Simulation summary

1. Ag2GeSiS4 [Pmn21], (110) surface, 10.3 Å film: HSE06 calculated band-gap energy 2.92 eV